Simulation summary

With ωB97X-D3(BJ), we obtain for gaseous VCl3(OtBu)⁺ (singlet, cation of: (tert-butoxo)trichlorovanadium) a r(V-Cl) (center to ligand) of 2.074 Å, a V–O distance of 1.608 Å, a smallest ∠(Cl–V–Cl) of 110 deg, a maximum bond angle θ(Cl-V-Cl) of 111 deg, a min ∠Cl-V-O of 108 deg and a largest Cl–V–O bond angle of 109 deg.